First-principles data

Task: estimate the r2SCAN+rVV10 result for ferroelectric Pca21-phase ZrO2 with uncompensated V_O (3.12% of O sites) (Zr32O62 cell at zero stress, coherent polarization reversal along the Pbcm pathway, O ions moving across the cation planes).
Answer: volume per cation site (TS) 32.66 Å³ and calculated VBM–CBM gap (at the transition state) 1.86 eV

Task: estimate the r2SCAN+rVV10 result for wurtzite GaN with Mg on 4.17% of the cation sites and Hf on 4.17% of the cation sites (stress-free, one quasi-random Ga44Mg2Hf2N48 cell, uniform polarization reversal through the layered hexagonal structure).
Answer: volume per cation site (TS) 22.46 Å³, c/a ratio at the saddle point 1.405 and calculated VBM–CBM gap (at the transition state) 1.86 eV